First-principles data

According to r2SCAN meta-GGA, NbV<sub>3</sub>CN<sub>3</sub> in P3m1 (using the NbMo<sub>3</sub>CN<sub>3</sub> cell parameters) has a nearest-neighbor distance averaged over all atoms of 2.165 angstrom and a mean bond length between the V site and its 6 nearest neighbours of 2.160 angstrom.
According to r2SCAN meta-GGA, VMoNi<sub>8</sub> in P4/m (+1.6% [100] uniaxial strain, lateral dimensions fixed) has a nearest-neighbor distance averaged over all atoms of 2.483 angstrom, a smallest first-neighbour distance of nickel of 2.474 angstrom and a longest Ni bond length in the first coordination shell of 2.580 angstrom.
At the r2SCAN meta-GGA level, Mg<sub>4</sub>IrPtAl<sub>2</sub> in P-6m2 (+2% biaxial strain parallel to (0001), zero out-of-plane strain) shows a nearest-neighbor distance averaged over all atoms of 2.704 angstrom, a smallest first-neighbour distance of platinum of 2.545 angstrom and a longest Pt bond length in the first coordination shell of 2.545 angstrom.
At the DFT (PBEsol) level, MnNi<sub>6</sub>In in P4/mmm (using the MnPd<sub>6</sub>In cell parameters) shows a nearest-neighbor distance averaged over all atoms of 2.673 angstrom and a mean bond length between the Ni site and its 12 nearest neighbours of 2.766 angstrom.
According to r2SCAN meta-GGA, LaScAl<sub>2</sub>O<sub>6</sub> in P4/mmm (+2.25% [100]/[001] shear strain) has a nearest-neighbor distance averaged over all atoms of 1.995 angstrom, a smallest first-neighbour distance of scandium of 2.545 angstrom and a longest Sc bond length in the first coordination shell of 2.621 angstrom.
At the DFT (PBEsol) level, NaInGa4Se8 in P-42m (on the lattice of CuInGa4Se8) shows a nearest-neighbor distance averaged over all atoms of 2.441 angstrom and a mean bond length between the Na site and its 4 nearest neighbours of 2.669 angstrom.
According to r2SCAN meta-GGA, TiPt<sub>2</sub>Al in P4/mmm (-3% biaxial strain parallel to (001), zero out-of-plane strain) has a nearest-neighbor distance averaged over all atoms of 2.626 angstrom, a smallest first-neighbour distance of aluminum of 2.582 angstrom and a longest Al bond length in the first coordination shell of 2.766 angstrom.
At the DFT (PBEsol) level, AuScSe<sub>2</sub> in P3m1 (using the AgScSe<sub>2</sub> cell parameters) shows a nearest-neighbor distance averaged over all atoms of 2.577 angstrom and a mean bond length between the Au site and its 4 nearest neighbours of 2.635 angstrom.
According to DFT (PBEsol), MnAl in Pm-3m (+1.5% [111] uniaxial strain, lateral dimensions fixed) has a nearest-neighbor distance averaged over all atoms of 2.528 angstrom, a smallest first-neighbour distance of aluminum of 2.528 angstrom and a longest Al bond length in the first coordination shell of 2.562 angstrom.
According to r2SCAN meta-GGA, SrCaPdNiAs<sub>4</sub> in P1 (+1% [100] uniaxial strain, lateral dimensions fixed) has a nearest-neighbor distance averaged over all atoms of 2.617 angstrom, a smallest first-neighbour distance of calcium of 3.128 angstrom and a longest Ca bond length in the first coordination shell of 3.487 angstrom.
According to r2SCAN meta-GGA, CuNiSn in P-62m (using the PdNiSn cell parameters) has a nearest-neighbor distance averaged over all atoms of 2.576 angstrom and a mean bond length between the Cu site and its 13 nearest neighbours of 2.880 angstrom.
At the r2SCAN meta-GGA level, MnFe2PdPt2 in P4mm (on the lattice of MnFe2PdNi2) shows a nearest-neighbor distance averaged over all atoms of 2.562 angstrom and a mean bond length between the Pt site and its 12 nearest neighbours of 2.606 angstrom.
At the HSE06 hybrid DFT level, Pb<sub>2</sub>Zn<sub>4</sub>SSe<sub>5</sub> in Cm (using the Cd<sub>2</sub>Zn<sub>4</sub>SSe<sub>5</sub> cell parameters) shows a nearest-neighbor distance averaged over all atoms of 2.451 angstrom and a mean bond length between the Pb site and its 4 nearest neighbours of 2.837 angstrom.
At the r2SCAN meta-GGA level, Zr<sub>3</sub>Ti<sub>2</sub>VCu<sub>2</sub> in C2 (using the Zr<sub>3</sub>Ti<sub>2</sub>VPd<sub>2</sub> cell parameters) shows a nearest-neighbor distance averaged over all atoms of 2.668 angstrom and a mean bond length between the Cu site and its 12 nearest neighbours of 2.923 angstrom.
According to HSE06 hybrid DFT, Ba2TlSbO6 in Fm-3m (-4.5% biaxial strain in the (001) plane, other dimensions held) has a nearest-neighbor distance averaged over all atoms of 2.130 angstrom, a smallest first-neighbour distance of thallium of 2.091 angstrom and a longest Tl bond length in the first coordination shell of 2.235 angstrom.
According to r2SCAN meta-GGA, Mo2NbW5 in Cmmm (on the lattice of Ta2NbW5) has a nearest-neighbor distance averaged over all atoms of 2.770 angstrom and a mean bond length between the Mo site and its 8 nearest neighbours of 2.775 angstrom.
At the r2SCAN meta-GGA level, RuAgCu<sub>2</sub> in P2/m (+3.6% biaxial strain parallel to (001), zero out-of-plane strain) shows a nearest-neighbor distance averaged over all atoms of 2.637 angstrom, a smallest first-neighbour distance of copper of 2.637 angstrom and a longest Cu bond length in the first coordination shell of 2.808 angstrom.
According to DFT (PBEsol), Cs<sub>2</sub>AgCoCl<sub>6</sub> in P-3m1 (using the Rb<sub>2</sub>AgCoCl<sub>6</sub> cell parameters) has a nearest-neighbor distance averaged over all atoms of 2.529 angstrom and a mean bond length between the Cs site and its 9 nearest neighbours of 3.468 angstrom.
At the r2SCAN meta-GGA level, ZrV<sub>2</sub>SiC<sub>4</sub> in P3m1 (using the ZrMo<sub>2</sub>SiC<sub>4</sub> cell parameters) shows a nearest-neighbor distance averaged over all atoms of 1.971 angstrom and an average first-shell bond length around the V site of 1.985 angstrom.
According to r²SCAN+rVV10, rhombohedral graphite (C) (+1% [11-20] uniaxial strain, lateral dimensions fixed) has a nearest-neighbor distance averaged over all atoms of 1.421 angstrom, a smallest first-neighbour distance of carbon of 1.421 angstrom and a longest C bond length in the first coordination shell of 1.428 angstrom.
According to DFT (PBEsol), CrSnO<sub>2</sub> in P6<sub>3</sub>/mmc (90° spiral magnetic order) has a nearest-neighbor distance averaged over all atoms of 2.080 angstrom.
At the r2SCAN meta-GGA level, BaIrSiO<sub>6</sub> in P312 (using the BaIrGeO<sub>6</sub> cell parameters) shows a nearest-neighbor distance averaged over all atoms of 1.936 angstrom and a mean bond length between the Si site and its 6 nearest neighbours of 1.818 angstrom.
According to DFT (PBEsol), Cd3SnSSe3 in Cm (on the lattice of Pb3SnSSe3) has a nearest-neighbor distance averaged over all atoms of 2.647 angstrom and a mean bond length between the Cd site and its 6 nearest neighbours of 2.977 angstrom.
According to r2SCAN meta-GGA, LaGeNO2 in Pmma (on the lattice of LaTiNO2) has a nearest-neighbor distance averaged over all atoms of 2.091 angstrom and a mean bond length between the Ge site and its 6 nearest neighbours of 1.985 angstrom.
At the r2SCAN meta-GGA level, W<sub>2</sub>Mo<sub>3</sub> in C2/m (using the Nb<sub>2</sub>Mo<sub>3</sub> cell parameters) shows a nearest-neighbor distance averaged over all atoms of 2.761 angstrom and a mean bond length between the W site and its 14 nearest neighbours of 2.961 angstrom.
According to r2SCAN meta-GGA, Ag<sub>2</sub>SiSeTe<sub>2</sub> in Cmc2<sub>1</sub> (+1.6% biaxial strain parallel to (100), zero out-of-plane strain) has a nearest-neighbor distance averaged over all atoms of 2.535 angstrom, a smallest first-neighbour distance of silicon of 2.373 angstrom and a longest Si bond length in the first coordination shell of 2.492 angstrom.
At the HSE06 hybrid DFT level, Pb<sub>2</sub>CdSnS<sub>4</sub> in R3m (using the Pb<sub>2</sub>CdSnSe<sub>4</sub> cell parameters) shows a nearest-neighbor distance averaged over all atoms of 2.793 angstrom and a mean bond length between the S site and its 6 nearest neighbours of 3.026 angstrom.
According to r2SCAN meta-GGA, Ni<sub>3</sub>Cu<sub>2</sub>Ga in Cmmm (+3% [001] uniaxial strain, lateral dimensions fixed) has a nearest-neighbor distance averaged over all atoms of 2.494 angstrom, a smallest first-neighbour distance of gallium of 2.498 angstrom and a longest Ga bond length in the first coordination shell of 2.613 angstrom.
According to r2SCAN meta-GGA, In<sub>3</sub>Al<sub>2</sub>As<sub>5</sub> in C2/m (using the In<sub>3</sub>Al<sub>2</sub>P<sub>5</sub> cell parameters) has a nearest-neighbor distance averaged over all atoms of 2.603 angstrom and a mean bond length between the As site and its 6 nearest neighbours of 2.668 angstrom.
According to DFT (PBEsol), Co2NiAgAl4 in Pmm2 (on the lattice of Co2NiCuAl4) has a nearest-neighbor distance averaged over all atoms of 2.421 angstrom and a mean bond length between the Ag site and its 14 nearest neighbours of 2.691 angstrom.
At the r2SCAN meta-GGA level, Ni<sub>2</sub>CuSn in Fm-3m (+3% [110] uniaxial strain, lateral dimensions fixed) shows a nearest-neighbor distance averaged over all atoms of 2.557 angstrom, a smallest first-neighbour distance of tin of 2.571 angstrom and a longest Sn bond length in the first coordination shell of 2.605 angstrom.
At the r2SCAN meta-GGA level, ScMn<sub>2</sub>In<sub>4</sub> in I4/mmm shows a nearest-neighbor distance averaged over all atoms of 2.907 angstrom, a unit cell dimension a of 7.140 angstrom, a length of lattice vector c of 5.673 angstrom and a mean bond length between the In site and its 9 nearest neighbours of 2.946 angstrom.